BaAg₃In [#107], (100) surface plane, film thickness 10.0 Å by MS-PBEl -> density of states within about 0.2 eV of the Fermi level 0.389 states/eV per atom
Fe₂GaAl [#225], neutral Ga monovacancy (V_Ga), 32-atom host supercell by r2SCAN (remark: doubtful) -> net spin moment of the cell 34.74 μB
MgHg₂SSe₂ [#36], (010) surface plane, film thickness 10.9 Å by HSE12 -> theoretical smallest direct gap 2.091 eV
PdTa₂Te₆ [#12], neutral Pd antisite on the Te site (Pd_Te) (site 3 of 3), 27-atom host supercell by HSE12s -> density of states within about 0.4 eV of the Fermi level 0.282 states/eV per atom
Cu₂ZnSiSSe₃ [#8], In-on-Zn substitution (In_Zn), substituted fraction x = 1/4 by BLYP (remark: doubtful: it includes the strain energy of another functional's geometry) -> substitution energy 0.97 eV
NbTi₂Si₃C₆ [#156], In-on-Ti substitution (In_Ti) (site 1 of 2), substituted fraction x = 1/6 by PBEsol -> density of states within about 0.4 eV of the Fermi level 0.199 states/eV per atom
B₂Al₃In₃Sb₄As₄ [#5] by r2SCAN -> density 5.086 g/cm³, mean distance to the nearest neighbour 2.375 Å, lattice constant a 11.64 Å, lattice constant b 11.82 Å, lattice constant c 8.188 Å, β of the conventional cell 134.3 °
TaIr₇ [#225], neutral Ta antisite on the Ir site (Ta_Ir) (next to 10 Ir and 2 Ta), 32-atom host supercell by r2SCAN -> density of states within about 0.4 eV of the Fermi level 0.709 states/eV per atom
Mn₂Ag₂AsS₆ [#12] by PBEsol (remark: not the ground state) -> shortest distance between two atoms 2.245 Å
Mo2C [Pnnm], (010) surface, 13.0 Å film by r2SCAN -> mean distance to the nearest neighbour 2.082 Å, distance between the film's outermost nuclei 11.64 Å, shortest distance between two atoms 2.019 Å
In₅Ga₃P₆As₂ [#6], neutral P monovacancy (V_P) (site 5 of 6), 32-atom host supercell by LDA -> theoretical gap between filled and empty levels 0.000 eV
ScNiSn [#216], (110) surface plane, film thickness 4.3 Å by LDA -> density of states within about 0.2 eV of the Fermi level 1.185 states/eV per atom
Hf2Rh2In [P4/mbm], (100) surface, 11.3 Å film by HSEsol (remark: doubtful: it includes the strain energy of another functional's geometry) -> surface energy 1.96 J/m2
MgCdZn3O5 [Cm], neutral O vacancy (site 5 of 5), 30-atom cell, from the pure elements by SevenNet-l3i5+D3(BJ) (machine-learned potential) -> formation energy 3.42 eV
HfRhAs [#189], (101̄0) surface plane, film thickness 11.4 Å by PBEsol -> density of states within about 0.2 eV of the Fermi level 0.670 states/eV per atom
Mg₄Zn₃ [#176] by MACE-MPA-0 (machine-learned potential) -> bulk modulus 42 GPa